Crystal & Symmetry & Functional & Result \\
\hline
La₂Au₆In & No. 164 & DFT (r2SCAN) & plasma frequency 4.32 eV; rms Fermi velocity 5.94 ×10⁵ m/s; resistivity times mean free path 17.6 ×10⁻¹⁶ Ω m²; lowest plasma frequency 3.93 eV; highest plasma frequency 4.50 eV; resistivity times mean free path along best axis 17.1 ×10⁻¹⁶ Ω m² \\
Ca₂AgZnF₈ & No. 2 & DFT (r2SCAN) & field gradient Vzz (Zn) 11.9 ×10²¹ V/m²; field gradient's asymmetry (Zn) 0.24; quadrupole coupling size (Zn) 35.1 MHz; highest NQR line (Zn) 10.4 MHz \\
La₂Ru₅Ga₉ & No. 139 & DFT (r2SCAN) & colour CIELAB (L*) 75; colour CIELAB (a*) 1; colour CIELAB (b*) 3; colour CIELAB (C*) 3 \\
La₂RhSn₂ & No. 12 & DFT (r2SCAN) & computed band gap 0.0 eV \\